[r2SCAN+rVV10] copper chromium selenophosphate (space group C2): average Cu binding energy = 0.83 eV per atom, volume change upon copper uptake relative to the copper-free structure = 1.0 %, decomposition energy after full copper extraction (negative if stable) = 21 meV/atom, energy relative to competing phases after complete removal of copper = 21 meV/atom, avg. E_bind(Cu) = 0.83 eV